First-principles data

Compound, Space group, Method, Result
RbWOBr4, C2/m, r2SCAN+U+rVV10, electric field gradient Vzz at O 1.14 ×10²¹ V/m²; asymmetry parameter of the electric field gradient at O 0.48; magnitude of CQ(O) 0.707 MHz; frequency of the uppermost O NQR line 0.203 MHz
Sc2Pd2Al3, C2/m, r2SCAN, C_abs/V of a small sphere in water (400–700 nm) 22 μm²/μm³; C_abs/V of a small sphere in water (700–1350 nm) 5.3 μm²/μm³
BaCuAl intermetallic, Pnma, r2SCAN, "width of the hyperbolic region 0.00 eV; mean ε2 over 800–2500 nm (interband only, no Drude term) 34"
cobalt oxide CoO, R-3m, r2SCAN, slowest magnon speed 22 km/s